Simulation summary

According to HLE17, S_{Se}^{0} (site 4 of 4) in SnGe2SSe2 (#1) (supercell size: 36 atoms) has a calculated maximum bandgap in the neighbourhood of the Fermi energy of 0.444 eV and a calculated HOMO-LUMO gap of 0.444 eV. According to HISS+SOC, Te_{S}^{0} (site 2 of 2) in ordered ZnS0.75Te0.25 (#115) (supercell size: 32 atoms) has a calculated maximum bandgap in the neighbourhood of the Fermi energy of 2.350 eV and a calculated HOMO-LUMO gap of 2.350 eV. At the hybrid DFT (HSE06) level, As_{P} in Au3Na2KP2 (#166) (site fraction 1/16) shows a calculated maximum bandgap in the neighbourhood of the Fermi energy of 0.968 eV and a calculated HOMO-LUMO gap of 0.968 eV. At the SCAN+rVV10 level, P substituting for As in Ba2ScAsO6 (Fm-3m) (1 in 4) shows a calculated maximum bandgap in the neighbourhood of the Fermi energy of 3.106 eV and a calculated HOMO-LUMO gap of 3.106 eV. According to TASK, In_{Ga}^{0} (site 3 of 3) in ordered In0.2Ga0.6Al0.2N (#160) (supercell size: 40 atoms) has a calculated maximum bandgap in the neighbourhood of the Fermi energy of 1.753 eV and a calculated HOMO-LUMO gap of 1.753 eV. At the DFT (r2SCAN) level, Hf substituting for Ti (site 1 of 3) in Ti5Pt5Ge2Si3 (Imm2) (20% Hf) shows a calculated maximum bandgap in the neighbourhood of the Fermi energy of 1.149 eV and a calculated HOMO-LUMO gap of 1.149 eV. According to hybrid DFT (HSE06), Ge substituting for As (next to 4 In) in In3GaPAs3 (P1) (1 in 12) has a calculated maximum bandgap in the neighbourhood of the Fermi energy of 0.417 eV and a calculated HOMO-LUMO gap of 0.000 eV. According to PBE0, AlB2As3 (P3m1) has a calculated maximum bandgap in the neighbourhood of the Fermi energy of 1.549 eV and a calculated HOMO-LUMO gap of 1.549 eV. At the HISS level, Te substituting for Cl in GdWO4Cl (C2/m) (1 in 4) (remark: doubtful) shows a calculated maximum bandgap in the neighbourhood of the Fermi energy of 2.120 eV. At the HISS level, V_{Cd}^{0} in a sheet of CdI2 (supercell size: 36 atoms) shows a calculated maximum bandgap in the neighbourhood of the Fermi energy of 3.455 eV, a total magnetization of the cell of 2 Bohr magnetons and a largest local spin magnetic moment μ_spin of 0.209 Bohr magnetons. According to r2SCAN+D3(BJ)-ATM, Lu_{Y} (site 2 of 2) in ZnY2O4 (#12) (site fraction 1/8) has a calculated maximum bandgap in the neighbourhood of the Fermi energy of 3.495 eV and a calculated HOMO-LUMO gap of 3.495 eV. According to DD-RSH-CAM, a neutral O vacancy (next to 1 In and 2 Sn) in In2Ga2SnO8 (C2/m) (39-atom cell) has a calculated maximum bandgap in the neighbourhood of the Fermi energy of 3.612 eV and a calculated HOMO-LUMO gap of 3.612 eV.